Simulation summary

Compound	Symmetry	Case	Theory	Remark	Surface energy σ [J/m2]	measured
WSiC2	P3m1	(11-20) surface, thickness t = 7.7 Å	PBEsol	-	2.25	-
barium monosulfide (BaS)	P6_3/mmc	(11-20) surface, thickness t = 10.9 Å	r2SCAN	-	0.68	-
In2GaP3	P3m1	(11-20) surface, thickness t = 10.1 Å	optB88-vdW	doubtful: it includes the strain energy of another functional's geometry	0.76	-
TiTaSi2	Immm	(100) surface, thickness t = 3.6 Å	WC	doubtful: it includes the strain energy of another functional's geometry	2.28	-
YPbPS	P4/mmm	(110) surface, thickness t = 11.5 Å	PBE	doubtful: it includes the strain energy of another functional's geometry	0.41	-
PdPt5Ge3	Amm2	(010) surface, thickness t = 5.8 Å	PBEsol	-	1.64	-
trigonal tellurium	P3_121	(0001) surface, thickness t = 11.9 Å	PBEsol	-	0.32	-
hcp aluminium	-	(0001) surface, thickness t = 11.7 Å	PBE	doubtful: it includes the strain energy of another functional's geometry	0.82	Al (Fm-3m): mean surface energy 1.08 J/m² (solid at melting point)
AuAl	P2_1/m	(010) surface, thickness t = 3.5 Å	PET-OMAD-S (machine-learned potential)	-	1.12	-
InGa2SbAs2	P3m1	(11-20) surface, thickness t = 8.6 Å	MACE-MPA-0 (machine-learned potential)	-	0.43	-
4H-metallic silver	-	(0001) surface, thickness t = 4.8 Å	PBE	-	0.73	Ag (Fm-3m): mean surface energy 1.14 J/m² (crystal-vapor)
zinc-blende gallium monophosphide	F-43m	(110) surface, thickness t = 5.8 Å	PBEsol	doubtful: it includes the strain energy of another functional's geometry	0.93	surface energy 1.9 J/m² (zinc-blende, (110) face)
Li3Ga2	R-3m	(0001) surface, 9.2 Å film	PBE	doubtful: it includes the strain energy of another functional's geometry	1.70	-
TaNb2CN2	Imm2	(010) surface, thickness t = 6.6 Å	r2SCAN	doubtful: it includes the strain energy of another functional's geometry	1.50	-
CuPt-type In0.5Al0.5P	-	(11-20) surface, thickness t = 4.0 Å	PET-MAD-S 1.6 (machine-learned potential)	-	0.67	-
CoNiAl2	P4/mmm	(110) surface, 7.9 Å film	LDA	-	2.14	-